Simulation summary

PET-MAD-S 1.6+D3(BJ) (machine-learned potential) predicts that In4GeSb2Se in I-42m has an elastic stiffness coefficient c44 of 25.69 GPa, a Poisson's ratio (Hill) of 0.326, a polycrystalline P-wave velocity of 3.597 km/s, an aggregate shear-wave velocity V_S of 1.829 km/s and a θ_D^el of 192.9 K.
PET-OMat-S (machine-learned potential) gives Nb3Al3Si2C4 in P-3m1 an elastic stiffness coefficient c44 of 38.53 GPa, a Poisson's ratio (Hill) of 0.329, a polycrystalline P-wave velocity of 7.085 km/s, an aggregate shear-wave velocity V_S of 3.575 km/s and a θ_D^el of 513.5 K.
MACE-MPA-0+D3(BJ) (machine-learned potential) gives SrRuTeO6 in P312 an elastic stiffness coefficient c44 of 36.78 GPa, a Poisson's ratio (Hill) of 0.307, a polycrystalline P-wave velocity of 5.125 km/s, an aggregate shear-wave velocity V_S of 2.706 km/s and a θ_D^el of 369.9 K.
hybrid DFT (HSE06) gives SrRhF6 in R-3 (remark: doubtful: it relaxed to a cell whose proportions differ from the given one's by over 8%) an elastic stiffness coefficient c44 of 15.87 GPa, a largest single-site spin moment (m_max) of 0.689 Bohr magnetons, a Poisson's ratio (Hill) of -0.007, a polycrystalline P-wave velocity of 2.238 km/s, an aggregate shear-wave velocity V_S of 1.588 km/s and a θ_D^el of 195.0 K.
DFT (PBEsol) gives GaAl2P2Sb in P3m1 an elastic stiffness coefficient c44 of 33.88 GPa, a Poisson's ratio (Hill) of 0.270, an empirical Vickers hardness estimate of 5.897 GPa, a polycrystalline P-wave velocity of 5.788 km/s, an aggregate shear-wave velocity V_S of 3.247 km/s and a θ_D^el of 378.5 K.
SevenNet-l3i5 (machine-learned potential) predicts that Ir3Ga in P4/mmm has an elastic stiffness coefficient c44 of 62.37 GPa, a Poisson's ratio (Hill) of 0.383, a polycrystalline P-wave velocity of 4.441 km/s, an aggregate shear-wave velocity V_S of 1.934 km/s and a θ_D^el of 265.9 K.
PET-OMat-S (machine-learned potential) predicts that MoTa3Nb2C3 in P3m1 has an elastic stiffness coefficient c44 of 79.13 GPa, a Poisson's ratio (Hill) of 0.305, a polycrystalline P-wave velocity of 5.676 km/s, an aggregate shear-wave velocity V_S of 3.005 km/s and a θ_D^el of 416.6 K.
DFT (PBEsol) gives Au2CdSiTe4 in I-42m an elastic stiffness coefficient c44 of 23.56 GPa, a highest zone-center phonon frequency of the computed cell of 326.8 1/cm, a Poisson's ratio (Hill) of 0.364, a polycrystalline P-wave velocity of 3.258 km/s, an aggregate shear-wave velocity V_S of 1.504 km/s and a θ_D^el of 162.1 K.